Computed values

Crystal & Space group & System & Theory & Remark & Mean electron mass [electron masses] \\
\hline
CdGaAlSe$_{2}$TeS & P1 & - & PBEsol & - & 0.17 \\
ordered In$_{0.4}$Ga$_{0.6}$P & Imm2 & +1.6% (100) biaxial strain, out-of-plane dimension fixed & PBEsol & - & 0.07 \\
calcium manganite (CaMnO$_{3}$) & Cmcm & - & LDA+U & - & 1.32 \\
Sn$_{3}$Cd$_{2}$S$_{5}$ & R3m & - & r²SCAN+rVV10 & - & 0.28 \\
CsAuS$_{2}$O$_{8}$ & P-1 & - & PBEsol & doubtful & 4.43 \\
CAl4Cl6O & R3m & - & LDA & - & 1.26 \\
PbSrNBr & R3m & - & rev-vdW-DF2 & - & 0.29 \\
CAuClSe & Cmcm & -0.5% (010) biaxial strain & LDA & - & 0.96 \\
zircon-type ytterbium arsenate & - & uniaxial strain ∥ [001]: +1.5% & HSE06 & - & 0.42 \\
ScGa$_{3}$Al$_{2}$N$_{6}$ & C222 & - & r2SCAN & - & 0.30 \\
alpha-cesium lead bromide & - & uniaxial strain ∥ [110]: +1% & PBEsol & doubtful: the result may have an error that comes from the set-up or the analysis & 0.20 \\
C12H8AgN5O3 & C2, #5 & - & rVV10 & - & 2.65 \\
Ti3Pt2NiSi3 & P3m1 & -2% uniaxial strain along [11-20] & LAK & doubtful & 2.24 \\
cesium dichlorobromide (CsBrCl$_{2}$) & P6$_{3}$/mmc & - & GLLB-SC & - & 1.95 \\
PbSr$_{4}$O$_{5}$ & C2/m & using the BaSr$_{4}$O$_{5}$ cell parameters & PBEsol & doubtful & 0.92 \\
C$_{4}$H$_{8}$N$_{10}$O$_{8}$ & P-1 & at 4.5 GPa & r²SCAN+rVV10 & doubtful & 3.88 \\
zircon-type hafnium silicate & - & uniaxial [001] strain of +1%, laterally clamped & HSE06 & doubtful: two programs disagree under PBEsol & 2.90 \\
MgCd3Se2Te2 & Cmm2 & - & LDA & - & 0.08 \\
In$_{2}$HfBr$_{2}$I$_{4}$ & C2/m & - & r2SCAN & - & 1.09 \\
Pb4H6Cl10Si4 & P-1 & -3.6% uniaxial strain along [100], other dimensions held & LDA & - & 1.12 \\
CH7N7O4 & Pc & - & r²SCAN+D4 & doubtful & 6.59 \\
Ba$_{2}$Lu$_{2}$O$_{5}$ & P4/mmm & - & SOGGA & - & 0.66 \\
BeSb2 & P21/c & at 5 GPa & GAM & doubtful & 0.23 \\
Hg$_{2}$Zn$_{3}$S$_{4}$Se & I-4m2 & - & MGGAC & - & 0.17 \\